Simulation summary

r2SCAN run on CuAg5 [P4/mmm] finished: shear modulus = 31 GPa, modulus of elasticity in tension = 84 GPa
r²SCAN+rVV10 run on Sr3LaAsSe3 [I-43m] finished: cell volume per atom = 30.2 Å³/atom
r2SCAN run on Hf3Pt [Pm-3n] finished: shear modulus = 40 GPa, modulus of elasticity in tension = 110 GPa
r2SCAN run on SrCa(CO3)2 [R-3], (01-12) surface finished: E_surf = 0.57 J m-2
r2SCAN run on LuPa3N4 [R-3m] finished: cell volume per atom = 14.6 Å³/atom
r²SCAN+rVV10 run on Zn5In4Ga4S17(100) surface [I-4] finished: IP = 6.63 eV
the study of doping limits (r²SCAN+rVV10, against HSE06's band edges) run on Mg5InAl9Te20 [I-4] finished: p-type doping limit above the VBM = 0.90 eV, E_CBM − E_pin for n-type doping = 0.96 eV, doping limit (lesser of n-type and p-type) = 0.90 eV
r2SCAN run on Nd8PoO3(AsO4)7F [P1] (remark: 4f moments left out) finished: total magnetic moment per atom = 0.00 μB/atom
r2SCAN run on Ag7Au8As [I4/mmm] finished: total magnetic moment per atom = 0.00 μB/atom
r2SCAN run on NaTi9S16 [P-3m1] finished: cell volume per atom = 20.1 Å³/atom
HSE06 run on W9TeO30 [P21] finished: cell volume per atom = 13.6 Å³/atom
r²SCAN+rVV10 run on InClF2 [Cmcm] finished: density ρ = 3.76 g/cm³, decomposition energy (negative if stable) = 96 meV atom⁻¹, cohesive energy per atom = 3.69 eV/atom